DFT results

* theta-Al2O3, vacancy–hafnium complex (V_Al–Hf_Al), charge +1, spin 3/2, on the Al site with 4 O at a mean 1.77 Å and the Al site with 4 O at a mean 1.77 Å, about Cs symmetry, nucleus: Al with 4 O at 1.74 to 1.80 Å, 1.8 Å from the atom with the most spin, mean of 2 alike: HSE (remark: the ground state is unsure; the isotropic part lacks core polarization) smallest-magnitude principal value of the ²⁷Al hyperfine tensor -8.24 MHz, intermediate-magnitude principal value of the ²⁷Al hyperfine tensor -9.35 MHz, aluminum-27 A-tensor principal value with the largest magnitude -9.63 MHz
* 2H-AlN, titanium–silicon complex (Ti_Al–Si_Al), charge +1, spin 1/2, about C1 symmetry, nucleus: Al with 4 N at 1.88 to 1.89 Å, 3.13 Å from the atom with the most spin: HSE (remark: the isotropic part lacks core polarization) smallest-magnitude principal value of the ²⁷Al hyperfine tensor 7.48 MHz, intermediate-magnitude principal value of the ²⁷Al hyperfine tensor 7.74 MHz, aluminum-27 A-tensor principal value with the largest magnitude 10.9 MHz